We ran BLYP on TaMoN$_{2}$ (P$\bar{6}$m2) (at 2 GPa) and found that its mean density of states in a window of roughly ±0.2 eV centred on E$_{F}$ is 0.449 states/eV per atom. When ordered InP$_{0.2}$As$_{0.4}$Sb$_{0.4}$ (Imm2) is calculated with GGA-PBEsol (remark: doubtful: it includes the strain energy of another functional's geometry), the ΔH$_{f}$ is -0.13 eV atom⁻¹.